Simulation summary

MoN (P6₃/mmc, hexagonal), (101̄0)-plane biaxial strain: +1.2%; PET-OMAD-S (machine-learned potential); strain energy Es 5.783 meV/atom; average in-plane stress (tensile positive) 7.733 GPa
AsLaTa (P4/nmm, tetragonal); PET-MAD-S 1.6 (machine-learned potential); V/N 23 Å3/atom
MgTiZn2 (Fm-3m); hybrid DFT (HSE06); bulk modulus K 86 GPa
Tl2HgSiSe4 (I-42m), +3.6% shear strain between [110] and [001]; DFT-PBEsol; strain energy Es 0.902 meV/atom; shear stress τ 0.312 GPa